Simulation summary

Q: What does r2SCAN give for Se at the Σ5 (310)[001] symmetric tilt grain boundary in fcc Cu (most stable site, one solute atom per 0.81 nm²)?
A: The shortest Se-Cu distance from the solute is 2.32 Å, the Bader charge of the Se solute is -0.58 e and the Voronoi volume of the Se solute is 13.3 Å³.